Simulation summary

| crystal | case | functional | remark | principal component of A(¹⁷O) with the smallest absolute value [MHz] | ¹⁷O A-tensor eigenvalue of intermediate magnitude [MHz] | principal component of A(¹⁷O) with the largest absolute value [MHz] | core spin-polarisation contribution to A_iso(¹⁷O) [MHz] |
|---|---|---|---|---|---|---|---|
| α-quartz silica | (Ga_Si–N_O) defect complex, charge +1, spin 1/2, about C1 symmetry, nucleus: O with 2 Si at 1.59 to 1.63 Å, 2.72 Å from the atom with the most spin | HSE06 | - | -1.84 | -1.92 | -14.3 | 3.12 |
| monoclinic hafnium oxide | point defect As_O, charge 0, spin 1/2, on the O site with 3 Hf at a mean 2.08 Å, about C1 symmetry, nucleus: O with 3 Hf at 2.07 to 2.21 Å, 2.59 Å from the atom with the most spin | HSE06 | this charge is never the stable one | -11.0 | -11.1 | -32.6 | 5.79 |
| sapphire (alumina) | (O_i–O_i) defect complex, charge -1, spin 1/2, about C1 symmetry, nucleus: O with 1 O at 1.40 Å and 3 Al at 1.81 to 2.24 Å, part of the defect, 2.28 Å from the atom with the most spin | HSE06 | this charge is never the stable one | 12.2 | 14.6 | 16.4 | 1.23 |